First-principles data

4H-SiC [P63mc], Mg on Si's site next to Si on C's site, on the hexagonal site of Si and the quasi-cubic site of C, net spin 2 μB at charge +2 and 1 μB at charge +1, in a metastable form at charge +2 | DD-r²SCAN (remark: it has rearranged away from the named sites; one charge is never the lowest (negative U)) | mass-weighted lattice relaxation ΔQ between the +2 and +1 charge states: 2.39 amu^½ Å | maximum atomic displacement between charge states +2 and +1: 0.33 Å
monoclinic Ga2O3, Co-for-Ga substitution, Ga site with 6 O ligands, mean bond length 2.00 Å, net spin moment 2 μB when the charge is 0 and 3 μB when it is -1, metastable geometry at charge 0 | HISS (remark: a lower electronic state was found) | mass-weighted lattice relaxation ΔQ between the 0 and -1 charge states: 2.01 amu^½ Å | maximum atomic displacement between charge states 0 and -1: 0.21 Å
α-Al2O3 [R-3c], interstitial N, net spin 2 μB at charge +1 and 1 μB at charge 0 | hybrid DFT (HSE06) (remark: the same atoms are lower as another defect) | mass-weighted lattice relaxation ΔQ between the +1 and 0 charge states: 2.97 amu^½ Å | maximum atomic displacement between charge states +1 and 0: 0.45 Å
ferroelectric orthorhombic HfO2, Sc-for-Hf substitution, total magnetization (μB): 2 for q = +1, 1 for q = 0 | hybrid DFT (HSE06) (remark: the same atoms are lower as another defect) | mass-weighted lattice relaxation ΔQ between the +1 and 0 charge states: 3.24 amu^½ Å | maximum atomic displacement between charge states +1 and 0: 0.16 Å
Si, substitutional Au dopant neighboring a substitutional Bi dopant, spin magnetic moments of 3 and 2 μB in charge states +1 and 0, respectively, metastable in charge state 0 | DD-r²SCAN (remark: the spin is unsure) | mass-weighted lattice relaxation ΔQ between the +1 and 0 charge states: 2.01 amu^½ Å | maximum atomic displacement between charge states +1 and 0: 0.09 Å
A-La2O3, Fe-for-La substitution, total magnetization (μB): 6 for q = +1, 5 for q = 0 | hybrid DFT (HSE06) | mass-weighted lattice relaxation ΔQ between the +1 and 0 charge states: 3.60 amu^½ Å | maximum atomic displacement between charge states +1 and 0: 0.24 Å
α-quartz SiO2 [P3221, trigonal], B-for-Si substitution neighboring Cu at an interstitial site, spin magnetic moments of 1 and 0 μB in charge states -1 and -2, respectively, metastable in charge state -1 | hybrid DFT (HSE06) (remark: it has rearranged away from the named sites; one charge is never the lowest (negative U)) | mass-weighted lattice relaxation ΔQ between the -1 and -2 charge states: 4.71 amu^½ Å | maximum atomic displacement between charge states -1 and -2: 0.38 Å